At the r2SCAN+rVV10 level, the reaction N-SiH2(NHtBu)* + NH3 → N-SiH2(NH2)* + tBuNH2 (co-reactant's ligand exchange; following N-H* + SiH2(NHtBu)2 → N-SiH2(NHtBu)* + tBuNH2; the grafted Si is bonded to one NH of the surface) on β-Si3N4(0001) with 6.0 NH2 and 6.0 NH per nm² (1.50 nm² cell) (remark: not checked against measurements) shows an adsorption energy before reaction, E(adsorbed) − E(separated) of -0.37 eV, a reaction energy from separated reactants to separated products of 0.09 eV, a reaction energy from separated reactants to adsorbed products, before desorption of -0.47 eV and a ΔE_des of the gaseous product of 0.56 eV.

According to RPBE//r2SCAN+rVV10, the reaction Zn-O-H* + HfCl4 → Zn-O-HfCl3* + HCl (next cycle's ligand exchange; following O-H* + ZnMe2 → O-ZnMe* + CH4 and then O-ZnMe* + H2O → O-Zn(OH)* + CH4; the grafted Zn is bonded to one O and one OH of the surface) on α-cristobalite SiO2(101) with 4.9 single silanols per nm² (1.63 nm² cell) (remark: not checked against measurements) has an adsorption energy before reaction, E(adsorbed) − E(separated) of -0.97 eV, a reaction energy from separated reactants to separated products of 0.16 eV, a reaction energy from separated reactants to adsorbed products, before desorption of 0.13 eV and a ΔE_des of the gaseous product of 0.04 eV.

According to HSE06-D3(BJ)//r2SCAN+rVV10 with a CCSD(T) cluster correction, the etch step (*Si)SiI3 + H(g) → *Si• + SiHI3(g) (H• breaking the last Si-Si back bond) on Si(111):H with one H per top Si (1.15 nm² surface cell) (remark: not checked against measurements) has an E_ads of the reactant prior to reaction (more negative = stronger binding) of 0.01 eV, a reaction energy from the separated reactants to the separated products of -0.55 eV, a reaction energy from the separated reactants to the adsorbed products, before desorption of -1.14 eV and an energy change on desorption of the gaseous product of 0.59 eV.

At the rev-vdW-DF2//r2SCAN+rVV10 level, the reaction Ge2H6(g) + H* → GeH3* + GeH4(g) (exchange with a surface group; the molecule's Ge atom gives one of its own H atoms to the leaving group, and takes the surface's) at a surface Si atom on Si(001)-(2×1):H with a single C atom directly beneath the reaction site (2.36 nm² surface cell) (remark: not checked against measurements) shows an adsorption energy before reaction, E(adsorbed) − E(separated) of -0.33 eV, a reaction energy from separated reactants to separated products of -0.12 eV, a reaction energy from separated reactants to adsorbed products, before desorption of -0.27 eV and a ΔE_des of the gaseous product of 0.16 eV.

At the r2SCAN+rVV10 level, the etch step *HfF3 + HF(g) → *HfF3-F + H (on 1 OH) (HF splitting its H-F bond; once the site has reacted with 3 HF) on bare monoclinic HfO2(001) (1.06 nm² cell) (remark: not checked against measurements; the surface is metastable, as it has a lower form) shows an E_ads of the reactant prior to reaction (more negative = stronger binding) of -0.67 eV and an energy of the product relative to the separated reactants of -1.44 eV.

According to ωB97M-V//r2SCAN+rVV10 with a CCSD(T) cluster correction, the reaction GeH2(g) + H* → GeH3* (insertion in a surface bond) at a surface Ge atom next to Si on H-covered Si(001)-2×1 (2.36 nm² cell) (remark: not checked against measurements) has an adsorption energy before reaction, E(adsorbed) − E(separated) of -0.89 eV and an E(product) − E(separated reactants) of -2.23 eV.

At the rev-vdW-DF2//r2SCAN+rVV10 level, the reaction N2H4(g) → NH2* + NH2* (dissociative adsorption; NH2 goes to the Ga rest atom and NH2 to the Ga adatom) at an adatom and the nearest rest atom (bare Ga and bare Ga) on clean GaN(0001)-2×2 with Ga adatoms (1.05 nm² cell) (remark: not checked against measurements) shows an adsorption energy before reaction, E(adsorbed) − E(separated) of -1.64 eV and an E(product) − E(separated reactants) of -3.48 eV.

According to rev-vdW-DF2//r2SCAN+rVV10, the reaction O2 → O* + O* (dissociative adsorption) on clean Rh(111) (0.99 nm² surface cell) (remark: not checked against measurements; its electronic state is in doubt; r2SCAN+rVV10's magnetism here may be an artefact) has an adsorption energy before reaction, E(adsorbed) − E(separated) of -1.68 eV and an E(product) − E(separated reactants) of -4.32 eV.

According to RPBE//r2SCAN+rVV10, the reaction Ge-H* + AlMe2(OiPr) → Ge-AlMe(OiPr)* + CH4 (ligand exchange on a hydrogen-ended surface) on H-terminated Ge(100)-(2×1) with one H per dimer atom (1.28 nm² surface cell) (remark: not checked against measurements) has an adsorption energy before reaction, E(adsorbed) − E(separated) of 0.38 eV, a reaction energy from separated reactants to separated products of -0.57 eV, a reaction energy from separated reactants to adsorbed products, before desorption of -0.36 eV and a ΔE_des of the gaseous product of -0.22 eV.

According to HSE06-D3(BJ)//r2SCAN+rVV10, the reaction S-H* + SiMe3(NMe2) → S-SiMe3* + HNMe2 (first ligand exchange) on zinc-blende ZnS(110), with one H2S for each top Zn, a third of them split into SH and H (1.22 nm² cell) (remark: not checked against measurements; the reference surface relaxed to a lower form) has an adsorption energy before reaction, E(adsorbed) − E(separated) of -0.53 eV, a reaction energy from separated reactants to separated products of 1.24 eV, an E_rxn at the most stable site found (separated products vs. separated reactants) of -0.59 eV, a reaction energy from separated reactants to adsorbed products, before desorption of 0.76 eV and a ΔE_des of the gaseous product of 0.48 eV.

According to rev-vdW-DF2//r2SCAN+rVV10, the reaction Ge2H6(g) → GeH3* + GeH3* (dissociative adsorption) at the two atoms of one dimer (bare Si and bare Si) on Si(001) 2×1 surface, H-terminated away from the reaction site, with one P atom immediately beneath the site (2.36 nm² surface cell) (remark: not checked against measurements) has an adsorption energy before reaction, E(adsorbed) − E(separated) of -0.43 eV and an E(product) − E(separated reactants) of -1.60 eV.

According to r2SCAN+rVV10, the reaction TaCl5 → TaCl4* + Cl* (dissociative adsorption) on clean Ir(111) (1.02 nm² surface cell) (remark: not checked against measurements) has an adsorption energy before reaction, E(adsorbed) − E(separated) of -2.85 eV, an E(product) − E(separated reactants) of -3.05 eV and a reaction energy at the most stable site found, from separated reactants to product of -3.13 eV.